First-principles data

Eu2Ni2Al3 intermetallic (C2/m, No. 12) by DFT (r2SCAN) => Eu 5d orbital occupancy per atom 1.8, E_F-referenced center of mass of the occupied Eu 5d partial DOS -2.30 eV, Eu 4f orbital occupancy per atom 6.8, E_F-referenced center of mass of the occupied Eu 4f partial DOS -0.41 eV, Ni 3d orbital occupancy per atom 8.9, E_F-referenced center of mass of the occupied Ni 3d partial DOS -1.98 eV
Mg3PdGa intermetallic (Pm, No. 6) by DFT (r2SCAN) => Pd 4d orbital occupancy per atom 9.6, E_F-referenced center of mass of the occupied Pd 4d partial DOS -3.38 eV, Ga 4s orbital occupancy per atom 1.4, E_F-referenced center of mass of the occupied Ga 4s partial DOS -6.44 eV, Ga 4p orbital occupancy per atom 3.1, E_F-referenced center of mass of the occupied Ga 4p partial DOS -2.96 eV
V5Rh4Pd intermetallic (P4/mmm, No. 123) by DFT (r2SCAN) => V 3d orbital occupancy per atom 3.8, E_F-referenced center of mass of the occupied V 3d partial DOS -1.86 eV, Rh 4d orbital occupancy per atom 8.2, E_F-referenced center of mass of the occupied Rh 4d partial DOS -3.26 eV, Pd 4d orbital occupancy per atom 9.2, E_F-referenced center of mass of the occupied Pd 4d partial DOS -3.87 eV
Ca2Mg2GeSi (P-6m2, No. 187) by DFT (r2SCAN) => Ge 4s orbital occupancy per atom 1.7, E_F-referenced center of mass of the occupied Ge 4s partial DOS -8.58 eV, Ge 4p orbital occupancy per atom 4.5, E_F-referenced center of mass of the occupied Ge 4p partial DOS -2.20 eV, Si 3p orbital occupancy per atom 4.5, E_F-referenced center of mass of the occupied Si 3p partial DOS -2.20 eV
actinium cobalt bromide (Ac4CoBr5) (Immm, No. 71) by r2SCAN+rVV10 => Br 4p orbital occupancy per atom 5.3, E_F-referenced center of mass of the occupied Br 4p partial DOS -5.29 eV
gadolinium osmium oxide (Gd3Os2O10) (P-1, No. 2) by DFT (r2SCAN) => O 2p orbital occupancy per atom 4.8, E_F-referenced center of mass of the occupied O 2p partial DOS -3.80 eV
CaAu4ZnAl2 intermetallic (R-3m, No. 166) by DFT (r2SCAN) => Au 5d orbital occupancy per atom 9.7, E_F-referenced center of mass of the occupied Au 5d partial DOS -5.28 eV, Zn 3d orbital occupancy per atom 10, E_F-referenced center of mass of the occupied Zn 3d partial DOS -8.10 eV, Al 3p orbital occupancy per atom 2.7, E_F-referenced center of mass of the occupied Al 3p partial DOS -3.78 eV
lithium beryllium oxide (Li6BeO4) (P63mc, No. 186) by DFT (r2SCAN) => O 2p orbital occupancy per atom 5.4, VBM-referenced center of mass of the occupied O 2p partial DOS -1.56 eV
α-cesium tetraiodocadmate (P21/m, No. 11) by r2SCAN+rVV10 => Cs 5p orbital occupancy per atom 6.0, VBM-referenced center of mass of the occupied Cs 5p partial DOS -7.42 eV, Cd 4d orbital occupancy per atom 10, VBM-referenced center of mass of the occupied Cd 4d partial DOS -7.71 eV, I 5p orbital occupancy per atom 5.6, VBM-referenced center of mass of the occupied I 5p partial DOS -1.14 eV
rubidium thallium mercury chloride (RbTlHg2Cl8) (P-1, No. 2) by r2SCAN+rVV10 => Rb 4p orbital occupancy per atom 6.0, VBM-referenced center of mass of the occupied Rb 4p partial DOS -8.57 eV, Tl 6s orbital occupancy per atom 1.1, VBM-referenced center of mass of the occupied Tl 6s partial DOS -5.82 eV, Tl 6p orbital occupancy per atom 1.3, Hg 5d orbital occupancy per atom 9.9
Sr2La2MgRuO8 (P4/mmm, No. 123) by DFT (r2SCAN) => La 5d orbital occupancy per atom 1.2, E_F-referenced center of mass of the occupied La 5d partial DOS -3.19 eV, La 4f orbital occupancy per atom 0.2, E_F-referenced center of mass of the occupied La 4f partial DOS -2.42 eV, Ru 4d orbital occupancy per atom 5.9, E_F-referenced center of mass of the occupied Ru 4d partial DOS -4.03 eV
strontium nickel iridium arsenide (Sr2NiIr3As4) (P-4m2, No. 115) by DFT (r2SCAN) => Ni 3d orbital occupancy per atom 9.0, E_F-referenced center of mass of the occupied Ni 3d partial DOS -1.76 eV, Ir 5d orbital occupancy per atom 8.1, E_F-referenced center of mass of the occupied Ir 5d partial DOS -3.02 eV, As 4s orbital occupancy per atom 1.7, E_F-referenced center of mass of the occupied As 4s partial DOS -12.03 eV
LaSc(BO3)2 (R-3) by DFT (r2SCAN) => La 5d orbital occupancy per atom 1.0, VBM-referenced center of mass of the occupied La 5d partial DOS -2.83 eV, La 4f orbital occupancy per atom 0.2, VBM-referenced center of mass of the occupied La 4f partial DOS -1.56 eV, Sc 3d orbital occupancy per atom 1.1, VBM-referenced center of mass of the occupied Sc 3d partial DOS -2.89 eV
TmWO4Cl (P-1, No. 2) by DFT (r2SCAN) => Cl 3p orbital occupancy per atom 5.5, VBM-referenced center of mass of the occupied Cl 3p partial DOS -1.04 eV
ScMg2In4 intermetallic (Cmmm, No. 65) by DFT (r2SCAN) => Sc 3d orbital occupancy per atom 2.0, E_F-referenced center of mass of the occupied Sc 3d partial DOS -1.45 eV, In 5s orbital occupancy per atom 1.3, E_F-referenced center of mass of the occupied In 5s partial DOS -5.51 eV, In 5p orbital occupancy per atom 2.5, E_F-referenced center of mass of the occupied In 5p partial DOS -2.66 eV
rubidium neptunium tin selenide (Rb3Np3SnSe8) (P2/m, No. 10) by r2SCAN+rVV10 => Rb 4p orbital occupancy per atom 6.0, E_F-referenced center of mass of the occupied Rb 4p partial DOS -11.53 eV, Np 6d orbital occupancy per atom 2.0, Np 5f orbital occupancy per atom 4.1, E_F-referenced center of mass of the occupied Np 5f partial DOS -0.88 eV, Sn 5s orbital occupancy per atom 1.6
calcium rhodium carbide (Ca4Rh3C5) (C2/m, No. 12) by DFT (r2SCAN) => Rh 4d orbital occupancy per atom 8.3, E_F-referenced center of mass of the occupied Rh 4d partial DOS -2.38 eV, C 2p orbital occupancy per atom 3.4, E_F-referenced center of mass of the occupied C 2p partial DOS -4.61 eV
Zr2Ni9Sn intermetallic (P4/mmm, No. 123) by DFT (r2SCAN) => Zr 4d orbital occupancy per atom 3.3, E_F-referenced center of mass of the occupied Zr 4d partial DOS -3.26 eV, Ni 3d orbital occupancy per atom 8.9, E_F-referenced center of mass of the occupied Ni 3d partial DOS -2.08 eV, Sn 5s orbital occupancy per atom 1.5, E_F-referenced center of mass of the occupied Sn 5s partial DOS -8.78 eV
AmS2O9 (P-1, No. 2) by DFT (r2SCAN) => Am 6d orbital occupancy per atom 1.5, VBM-referenced center of mass of the occupied Am 6d partial DOS -4.15 eV, Am 5f orbital occupancy per atom 5.9, VBM-referenced center of mass of the occupied Am 5f partial DOS -1.67 eV, S 3p orbital occupancy per atom 1.3, VBM-referenced center of mass of the occupied S 3p partial DOS -6.35 eV
YPdAuIn intermetallic (F-43m, No. 216) by DFT (r2SCAN) => In 5s orbital occupancy per atom 1.2, E_F-referenced center of mass of the occupied In 5s partial DOS -6.02 eV, In 5p orbital occupancy per atom 2.4, E_F-referenced center of mass of the occupied In 5p partial DOS -2.92 eV
Tl2Hg2ZrCl6 (C2/m) by r2SCAN+rVV10 => Cl 3p orbital occupancy per atom 5.4, VBM-referenced center of mass of the occupied Cl 3p partial DOS -2.96 eV
aluminum niobium bromide (AlNbBr8) (Cmcm, No. 63) by r2SCAN+rVV10 => Al 3p orbital occupancy per atom 1.6, Nb 4d orbital occupancy per atom 3.7, Br 4p orbital occupancy per atom 5.2, VBM-referenced center of mass of the occupied Br 4p partial DOS -1.81 eV
MoPd6In intermetallic (P4/mmm, No. 123) by DFT (r2SCAN) => Mo 4d orbital occupancy per atom 5.0, E_F-referenced center of mass of the occupied Mo 4d partial DOS -3.01 eV, Pd 4d orbital occupancy per atom 9.3, E_F-referenced center of mass of the occupied Pd 4d partial DOS -3.24 eV, In 5s orbital occupancy per atom 1.2, E_F-referenced center of mass of the occupied In 5s partial DOS -6.13 eV
manganese cobalt zinc nitride (Mn4CoZnN2) (P-6m2, No. 187) by DFT (r2SCAN) => N 2p orbital occupancy per atom 4.4, E_F-referenced center of mass of the occupied N 2p partial DOS -5.72 eV
Nb2Mo3 (P4/mmm) by DFT (r2SCAN) => Nb 4d orbital occupancy per atom 4.1, E_F-referenced center of mass of the occupied Nb 4d partial DOS -2.19 eV, Mo 4d orbital occupancy per atom 5.2, E_F-referenced center of mass of the occupied Mo 4d partial DOS -2.27 eV
Cs8I4Cl3F (R-3m, No. 166) by r2SCAN+rVV10 => Cs 5p orbital occupancy per atom 6.0, VBM-referenced center of mass of the occupied Cs 5p partial DOS -7.09 eV, I 5p orbital occupancy per atom 5.7, VBM-referenced center of mass of the occupied I 5p partial DOS -0.50 eV, Cl 3p orbital occupancy per atom 5.8, VBM-referenced center of mass of the occupied Cl 3p partial DOS -1.56 eV
CeAl4C4 (I4/m) by DFT (r2SCAN) => Ce 5d orbital occupancy per atom 1.9, Ce 4f orbital occupancy per atom 1.1, VBM-referenced center of mass of the occupied Ce 4f partial DOS -0.94 eV, Al 3p orbital occupancy per atom 1.5, C 2p orbital occupancy per atom 3.7, VBM-referenced center of mass of the occupied C 2p partial DOS -2.48 eV
europium uranium bromide (EuUBr6) (C2/c, No. 15) by r2SCAN+rVV10 => Eu 5d orbital occupancy per atom 1.3, Eu 4f orbital occupancy per atom 6.7, E_F-referenced center of mass of the occupied Eu 4f partial DOS -0.38 eV, U 6d orbital occupancy per atom 2.1, U 5f orbital occupancy per atom 2.9, E_F-referenced center of mass of the occupied U 5f partial DOS -1.10 eV
RbFeP2O7 (rubidium iron pyrophosphate) (P21/c, No. 14) by r2SCAN+U => Rb 4p orbital occupancy per atom 6.0, VBM-referenced center of mass of the occupied Rb 4p partial DOS -8.30 eV, Fe 3d orbital occupancy per atom 5.6, VBM-referenced center of mass of the occupied Fe 3d partial DOS -5.73 eV, P 3p orbital occupancy per atom 1.1, VBM-referenced center of mass of the occupied P 3p partial DOS -5.24 eV
PbAl2GeO6 (C2/c, No. 15) by DFT (r2SCAN) => Ge 4s orbital occupancy per atom 0.5, VBM-referenced center of mass of the occupied Ge 4s partial DOS -7.25 eV, Ge 4p orbital occupancy per atom 1.0, VBM-referenced center of mass of the occupied Ge 4p partial DOS -4.16 eV, O 2p orbital occupancy per atom 5.1, VBM-referenced center of mass of the occupied O 2p partial DOS -2.34 eV
Ba2FeAs2 (Ibam) by r2SCAN+rVV10 => Ba 5p orbital occupancy per atom 6.0, E_F-referenced center of mass of the occupied Ba 5p partial DOS -13.95 eV, Fe 3d orbital occupancy per atom 6.6, E_F-referenced center of mass of the occupied Fe 3d partial DOS -3.32 eV, As 4s orbital occupancy per atom 1.8, E_F-referenced center of mass of the occupied As 4s partial DOS -10.42 eV
BaAg3Sn intermetallic (Imma, No. 74) by DFT (r2SCAN) => Sn 5p orbital occupancy per atom 3.6, E_F-referenced center of mass of the occupied Sn 5p partial DOS -2.34 eV